DFT results

| Crystal | System | Method | Remark | Ionization energy [eV] |
|---|---|---|---|---|
| MoSe$_{2}$ | free-standing 2D crystal | r²SCAN | - | 5.51 |
| BN | free-standing 2D crystal | GGA-PBEsol | - | 5.89 |
| ReVSe4 | 2D sheet, on the lattice of VReS4 | r²SCAN | - | 5.16 |
| MoS2 | sheet, -0.8% biaxial strain in its plane | revPBE | - | 5.78 |
| ScTeCl | free-standing 2D crystal, ε$_{yy}$ = +3.6%, other strain components zero, y in-plane and ⊥ shortest lattice vector | HSE | - | 7.49 |
| SnAsSe$_{3}$ | free-standing 2D crystal, +4.8% in-plane uniaxial strain perpendicular to the shortest lattice vector | HSE03 | - | 5.48 |
| HfSeO | free-standing 2D crystal | rSCAN | doubtful | 3.93 |
| BiSbSe$_{3}$ | free-standing 2D crystal | GGA-PBE | - | 5.69 |